Computed values

Task: estimate the PET-OMat-S (machine-learned potential) result for AlGa<sub>2</sub>As<sub>3</sub> in #21.
Answer: formation energy from the elements -0.38 eV/atom

Q: What does PBEsol+DMFT give for TaZrTiSe<sub>6</sub> in #156 (-3% biaxial strain parallel to (0001))?
A: The largest lasting magnetic moment of any d shell in the paramagnetic regime is 0.060 Bohr magnetons, the largest instantaneous d-shell magnetic moment is 1.480 Bohr magnetons and the mass enhancement m*/m is 1.030.

Task: estimate the HSEsol result for Ir<sub>2</sub>BaB<sub>2</sub> in #139.
Answer: calculated band gap 0.00 eV

Task: estimate the r²SCAN result for MgMnCu4Al2 in P4/mmm (on the lattice of MgMnCu4Zn2).
Answer: DOS near E<sub>F</sub> (about ±0.4 eV) 0.291 states/eV per atom and maximum atom-resolved spin moment 3.816 Bohr magnetons

Q: What does r2SCAN+D3(BJ) give for GaBN<sub>2</sub> in #187?
A: The conduction-band effective mass is 0.63 m0.

Task: estimate the HSE06 result for LaCsSTe in #160 (-3.6% biaxial strain parallel to (0001)).
Answer: strain perpendicular to the (0001) plane 2.421 %

Q: What does r²SCAN give for Cu<sub>2</sub>Cr in #139 (lattice parameters set to CrAu<sub>2</sub> values)?
A: The total magnetic moment per atom is 0.00 Bohr magnetons per atom.

Task: estimate the HSE06 result for FeCo9Pt2 in P3m1 (+3% biaxial strain in the (11-20) plane).
Answer: calculated band gap 0.00 eV

Q: What does PET-OMAD-S (machine-learned potential) give for Rh<sub>8</sub>Ru in #139?
A: The average volume per atom is 13.5 A^3/atom.

Q: What does PBEsol give for NaYAg2Cl6 in R3 (at 6 GPa) (remark: doubtful: it relaxed to a cell whose proportions differ from the given one's by over 8%)?
A: The conduction-band effective mass is 0.41 m0.

Q: What does PBEsol give for gold monoselenide (AuSe) in #15?
A: The DOS near E<sub>F</sub> (about ±0.4 eV) is 0.274 states/eV per atom.

Task: estimate the HSE06 result for Pt<sub>3</sub>Pd<sub>3</sub>Ta<sub>2</sub> in #47.
Answer: DOS near E<sub>F</sub> (about ±0.2 eV) 0.243 states/eV per atom